Computed values

Within r2SCAN, PdIn$_{8}$Sn$_{2}$ [C2/m] is found to have an interband imaginary permittivity ε″ at 0.5 eV of 162, an interband imaginary permittivity ε″ at 0.75 eV of 100, an interband imaginary permittivity ε″ at 1 eV of 71, an interband imaginary permittivity ε″ at 1.25 eV of 51, an interband imaginary permittivity ε″ at 1.5 eV of 41 and an interband imaginary permittivity ε″ at 2 eV of 26.

Within r2SCAN, NbFeCo [Imma] is found to have a mean atomic volume of 13.5 Å3/atom.